Cs2TiTeSe2 in Cmcm by r2SCAN+rVV10 shifted to the HSE06 gap → calculated absorption edge offset above E_g 0.01 eV, direct optical absorption onset E_onset at 10 μm⁻¹ 1.83 eV, ideal solar cell efficiency for a 0.5 μm thick absorber with direct absorption only 28.5 %
Na₂TlBiSe₄ in P2/m, no. 10 by r2SCAN+rVV10 → cell volume per atom 25.7 Å³ per atom
CaNi in P6₃/mmc, no. 194 by r2SCAN+rVV10 → DOS at E_F 0.67 per eV per atom
MnAgZn in P4/nmm, no. 129 by DFT-r2SCAN → minimum manganese–zinc bond distance d_min 2.67 angstrom, minimum silver–zinc bond distance d_min 2.74 angstrom
Fe(NH₃)₃F₃ in P2₁/c, no. 14 by r2SCAN+U+rVV10 → mean net atomic charge of Fe from Bader analysis 2.00 e, mean net atomic charge of N from Bader analysis -1.25 e, mean net atomic charge of H from Bader analysis 0.46 e, mean net atomic charge of F from Bader analysis -0.78 e
FeCo₇ in R3̄m, no. 166 by DFT-r2SCAN → magnetization 2.14 T, spin polarization P at the Fermi energy -70 %
Rb2Co2PaO6 in Cm by DFT-HSE06 → magnitude of the largest Co magnetic moment within atomic spheres 2.80 μB, magnitude of the largest O magnetic moment within atomic spheres 0.26 μB
Tl₂CuF₈ in C2/m, no. 12 by r2SCAN+U → minimum copper–fluorine bond distance d_min 1.85 angstrom, minimum thallium–fluorine bond distance d_min 2.13 angstrom
NbNi₁₅Cu₄ in P4/mmm, no. 123 by DFT-r2SCAN → DOS at E_F 0.74 per eV per atom
germanous oxide (GeO) in I4/m, no. 87 by DFT-r2SCAN → r²SCAN energy gap without spin-orbit interaction 1.83 eV
Rb₂HgPdF₆ in Fm3̄m, no. 225 by DFT-r2SCAN → electron effective mass for density of states calculations 0.76 m0, effective density of states in the conduction band at 300 K 1.7e+19 per cm³, separation between the lowest conduction band and the next one of the same spin 0.79 eV, effective mass of a hole (m*_h) 1.0 m0, density of states effective mass of holes 2.2 m0, N_v at 300 K 8e+19 per cm³
TiSnS₂ in P3m1, no. 156 by r2SCAN+rVV10 → plasma energy ħω_p 5.03 eV, Fermi velocity v_F (rms) 5.84 ×10⁵ m/s, ρ_0λ product 12.6 ×10⁻¹⁶ Ω m², min. plasma freq. 3.14 eV, ħω_p (max) 5.74 eV, resistivity × MFP along the best axis 10.2 ×10⁻¹⁶ Ω m²
MgPt₄Ga₂Al in R3̄m, no. 166 by DFT-r2SCAN → reflectivity at 450 nm 47 %, reflectivity at 550 nm 55 %, reflectivity at 633 nm 59 %, reflectivity at 650 nm 63 %
C₁₈H₁₅NO₂ in P1̄, no. 2 by r2SCAN+rVV10 → electron effective mass for density of states calculations 9.5 m0, effective density of states in the conduction band at 300 K 7.4e+20 per cm³, spacing of the two lowest CBs 0.00 eV, effective mass of a hole (m*_h) 12 m0, density of states effective mass of holes 12 m0, N_v at 300 K 9.8e+20 per cm³
IrPtSi4 in I41/amd by DFT-r2SCAN → mean atoms-in-molecules (AIM) basin volume for Ir 23.0 Å3, mean atoms-in-molecules (AIM) basin volume for Pt 23.3 Å3, mean atoms-in-molecules (AIM) basin volume for Si 11.8 Å3
BaMn₂Ge₂ in I4/mmm, no. 139 by DFT-r2SCAN → mean net atomic charge of Ba from Bader analysis 1.23 e, mean net atomic charge of Mn from Bader analysis 0.52 e, mean net atomic charge of Ge from Bader analysis -1.14 e